Simulation summary

fcc Ni(110)/cubic YPt3(110) by r2SCAN+rVV10 → work of separation W_sep 4.15 J/m2, smallest cross-interface atomic separation 2.39 Å, V_CPD -0.34 eV
orthorhombic AlInN2(100) [wurtzite (11-20)]/orthorhombic CoAsS(010) by r2SCAN+rVV10 → work of separation W_sep 2.45 J/m2, smallest cross-interface atomic separation 2.12 Å, interface dipole -0.18 eV
GaN/amorphous Si0.8Ta0.2O1.28N0.55 interface by r2SCAN with hybrid band edges (remark: a learned potential made the glass; this method failed a lab check: barrier for electrons) → conduction band discontinuity (Si0.8Ta0.2O1.28N0.55 relative to GaN) 1.93 eV
crystalline TcW/amorphous ZrO2, interfacial oxygen 4.5 nm⁻² by DFT (r2SCAN) (remark: a learned potential made the glass) → work function of the separated electrode 5.624 eV, unrelaxed W_sep 3.828 J/m2
CuPd(110) on top of SnO2(110) by r2SCAN+rVV10 (remark: this method failed a lab check: a work of adhesion's change between two substrates) → work of separation W_sep 1.61 J/m2, Wad (capped at 2γ_metal) 1.61 J/m2, contact angle 100 °
crystalline MoTiN2/amorphous HfO2, interfacial oxygen 7 nm⁻² by DFT (r2SCAN) (remark: a learned potential made the glass; this method failed its lab check) → EWF 5.541 eV
trigonal CaMg2Sb2(0001) with a cubic YB6(110) overlayer by r2SCAN+rVV10 with HSE06 band edges (remark: this method failed a lab check: a barrier's change between two metals on one substrate) → Ec − EF at the interface 0.69 eV, EF − Ev at the interface 0.49 eV
Fe3Ga on α-Ga2O3(0001) by r2SCAN with HSE06 band edges (remark: this method failed its lab check) → Ec − EF at the interface 1.57 eV, EF − Ev at the interface 3.06 eV
Au(111) on Hf-ended SrHfO3(101) (orthorhombic perovskite structure) by r2SCAN+rVV10 with HSE06 band edges → Ec − EF at the interface 3.32 eV
Ni2Si/Si(111), with Al segregated at the interface by DFT (r2SCAN) → interface energy E_int 0.34 J/m2
hexagonal CdS(11-20) with a rhombohedral LiPb(10-11) overlayer by r2SCAN+rVV10 with HSE06 band edges (remark: this method failed a lab check: a barrier's change between two metals on one substrate) → Ec − EF at the interface 0.05 eV, EF − Ev at the interface 2.14 eV
CsCl-type PrHg(100)/emplectite BiCuS2(001) by r2SCAN+rVV10 → smallest cross-interface atomic separation 2.78 Å, interface dipole -1.78 eV
hexagonal NbN(10-10)/rhombohedral PdCoO2(01-12) by r2SCAN+rVV10 → work of separation W_sep 2.72 J/m2, smallest cross-interface atomic separation 1.96 Å, V_CPD 0.36 eV
orthorhombic K2Se3(110)/cubic PbSe(111) heterojunction by r2SCAN+rVV10 with HSE06 band edges → valence band offset of K2Se3 with respect to PbSe -0.90 eV
cubic HfO2(111)/trigonal ZrS2(0001) by r2SCAN+rVV10 → work of separation W_sep 0.47 J/m2, smallest cross-interface atomic separation 3.14 Å, interface dipole 0.69 eV
Ni3Ge/Ge(111) by r2SCAN with HSE06 band edges → Ec − EF at the interface 0.72 eV, EF − Ev at the interface -0.07 eV